Computed values

With BEEF-vdW, we obtain for β-W (remark: without LO-TO splitting) a maximum zone-center phonon frequency (no LO-TO splitting) of 247 cm-1.
With PET-OMat-S (machine-learned potential), we obtain for ordered MnS$_{0.25}$Te$_{0.75}$ (#160) (remark: not the ground state; without LO-TO splitting) a maximum zone-center phonon frequency (no LO-TO splitting) of 275 cm-1.
With MACE-MPA-0 (machine-learned potential), we obtain for MoPt$_{2}$Ni (#123) (remark: without LO-TO splitting) a maximum zone-center phonon frequency (no LO-TO splitting) of 184 cm-1.
Calculations on SrCa4O5 (C2/m) (+1.6% biaxial strain in the (001) plane) with DFT-PBEsol (remark: without LO-TO splitting) yield a maximum zone-center phonon frequency (no LO-TO splitting) of 463 cm-1.
Calculations on Lu$_{2}$BiSbO$_{6}$ (#146) with DFT-r2SCAN (remark: without LO-TO splitting) yield a maximum zone-center phonon frequency (no LO-TO splitting) of 703 cm-1.
Calculations on Sc$_{3}$GaAl$_{3}$Ge$_{2}$ (#189) with PET-OMAD-S (machine-learned potential) (remark: without LO-TO splitting) yield a maximum zone-center phonon frequency (no LO-TO splitting) of 304 cm-1.
With MACE-MPA-0 (machine-learned potential), we obtain for InPd$_{2}$Cu (#225) (remark: without LO-TO splitting) a maximum zone-center phonon frequency (no LO-TO splitting) of 166 cm-1.
With DFT-HSE06, we obtain for VPd2Au (P4/mmm) (+1.5% uniaxial strain along [100], other dimensions held) (remark: without LO-TO splitting) a maximum zone-center phonon frequency (no LO-TO splitting) of 257 cm-1.
With DFT (LDA), we obtain for ZrAlC$_{2}$ (#123) (remark: without LO-TO splitting) a maximum zone-center phonon frequency (no LO-TO splitting) of 673 cm-1.
With DFT-PBEsol, we obtain for LaCo$_{2}$Ag (#123) (remark: without LO-TO splitting) a maximum zone-center phonon frequency (no LO-TO splitting) of 195 cm-1.
With DFT-HSE06, we obtain for PdNi$_{2}$AgSn$_{2}$ (#65) (+0.8% biaxial strain in the (100) plane) (remark: without LO-TO splitting) a maximum zone-center phonon frequency (no LO-TO splitting) of 239 cm-1.
Calculations on Ti2Pt2NiCuAl2 (P-4m2) (at 2.5 GPa) with DFT-r2SCAN (remark: without LO-TO splitting) yield a maximum zone-center phonon frequency (no LO-TO splitting) of 345 cm-1.
With DFT-HSE06, we obtain for Ti2CoAl3 (R-3m) (at 4 GPa) (remark: without LO-TO splitting) a maximum zone-center phonon frequency (no LO-TO splitting) of 566 cm-1.
With MACE-MPA-0 (machine-learned potential), we obtain for ScAgOSe (P4/nmm) (remark: without LO-TO splitting) a maximum zone-center phonon frequency (no LO-TO splitting) of 478 cm-1.
With DFT-PBEsol, we obtain for CdInAsS (R3m) (remark: without LO-TO splitting) a maximum zone-center phonon frequency (no LO-TO splitting) of 271 cm-1.
With DFT-r2SCAN, we obtain for B19 NbPt (+1.8% shear strain between [010] and [001]) (remark: without LO-TO splitting) a maximum zone-center phonon frequency (no LO-TO splitting) of 208 cm-1.
With r2SCAN+D3(BJ)-ATM, we obtain for TeSeO$_{6}$ (#148) (+2.4% uniaxial strain along [0001]) (remark: without LO-TO splitting) a maximum zone-center phonon frequency (no LO-TO splitting) of 781 cm-1.
With DFT-PBEsol, we obtain for TiSi2C3 (Imm2) (remark: without LO-TO splitting) a maximum zone-center phonon frequency (no LO-TO splitting) of 786 cm-1.
With DFT-r2SCAN, we obtain for Si$_{3}$Ge$_{2}$Sn (#119) (-1.2% uniaxial strain along [001]) (remark: without LO-TO splitting) a maximum zone-center phonon frequency (no LO-TO splitting) of 462 cm-1.
Calculations on Ti$_{2}$NiAu (#99) with SevenNet-0 (machine-learned potential) (remark: without LO-TO splitting) yield a maximum zone-center phonon frequency (no LO-TO splitting) of 259 cm-1.
With SevenNet-0 (machine-learned potential), we obtain for AsNbO$_{4}$ (#88) (remark: without LO-TO splitting) a maximum zone-center phonon frequency (no LO-TO splitting) of 722 cm-1.
With DFT-PBEsol, we obtain for Y$_{2}$Ir$_{2}$Cu (#71) (-4.5% uniaxial strain along [010], other dimensions held) (remark: without LO-TO splitting) a maximum zone-center phonon frequency (no LO-TO splitting) of 253 cm-1.
With DFT-PBEsol, we obtain for HgZn$_{5}$S$_{4}$Te$_{2}$ (#146) (+1.5% shear strain between [11-20] and [0001]) (remark: without LO-TO splitting) a maximum zone-center phonon frequency (no LO-TO splitting) of 316 cm-1.
Calculations on HfAuCu$_{4}$ (#216) (at 2 GPa) with DFT-r2SCAN (remark: without LO-TO splitting) yield a maximum zone-center phonon frequency (no LO-TO splitting) of 347 cm-1.
Calculations on OsO$_{4}$ (#121) with DFT (LDA) (remark: without LO-TO splitting) yield a maximum zone-center phonon frequency (no LO-TO splitting) of 1013 cm-1.
Calculations on AgInC$_{4}$N$_{4}$ (#215) with vdW-DF3-opt2 (remark: without LO-TO splitting) yield a maximum zone-center phonon frequency (no LO-TO splitting) of 2245 cm-1.
Calculations on Co2Sn3Pb (Fmm2) with DFT-r2SCAN (remark: without LO-TO splitting) yield a maximum zone-center phonon frequency (no LO-TO splitting) of 206 cm-1.
Calculations on CuInSb (Fmmm) with MACE-MPA-0 (machine-learned potential) (remark: without LO-TO splitting) yield a maximum zone-center phonon frequency (no LO-TO splitting) of 126 cm-1.
Calculations on ZrNbTi$_{2}$Si$_{4}$ (#6) with PET-OMAD-S (machine-learned potential) (remark: without LO-TO splitting) yield a maximum zone-center phonon frequency (no LO-TO splitting) of 436 cm-1.
Calculations on Ba2Au3Si (Pmm2) with DFT-PBEsol (remark: without LO-TO splitting) yield a maximum zone-center phonon frequency (no LO-TO splitting) of 320 cm-1.
With rVV10, we obtain for CuBrCl (#11) (remark: without LO-TO splitting) a maximum zone-center phonon frequency (no LO-TO splitting) of 265 cm-1.
Calculations on KCuTe (#63) with DFT-r2SCAN (remark: without LO-TO splitting) yield a maximum zone-center phonon frequency (no LO-TO splitting) of 280 cm-1.